Calculated properties

Formula, Symmetry, Theory, Remark, Formation energy [eV per atom]
Ti3InN, C2/m, vdW-DF-cx, doubtful: it includes the strain energy of another functional's geometry, -1.0
Cd2GaMg, Cmcm, PET-OMat-S (machine-learned potential), -, 0.0
YPd5Sn, P4/mmm, WC, doubtful: it includes the strain energy of another functional's geometry, -0.7
Fe5Ni2PdPt2, P4mm, PBEsol, -, -0.1
CoGe4Ir3Ta4, R3m, MACE-MPA-0 (machine-learned potential), -, -0.3
NaLiTe, P4/nmm, PET-OMAD-S (machine-learned potential), -, -1.0
Hf4Rh5Sc, P4/mmm, r²SCAN+D3(BJ), doubtful: it includes the strain energy of another functional's geometry, -0.9
TiCoAl, I4mm, LDA, doubtful: it includes the strain energy of another functional's geometry, -0.5
FH4Na5, C2/m, HSE06, -, -0.7
CoPt3CuNi3, C2, PBEsol, doubtful: it relaxed to a cell whose proportions differ from the given one's by over 8%, -0.1
In3Tm, Pm-3m, PBEsol, -, -0.4
LaPtGa2, Cmcm, HSE06, doubtful: it includes the strain energy of another functional's geometry, -1.1